{"formula": "baddeleyite-type hafnium dioxide", "case": "pair made of Sr substituting for Hf and an interstitial Cu atom, charge +2, spin 1/2, about C1 symmetry, nucleus: Hf with 7 O at 2.01 to 2.33 Å, 2.08 Å from the atom with the most spin", "xc": "HSE06", "remark": "the isotropic part lacks core polarization", "A_iso(¹⁷⁷Hf) [MHz]": -27.0, "dipolar ¹⁷⁷Hf hyperfine coupling constant T (A∥ = a_iso + 2T) [MHz]": -0.80}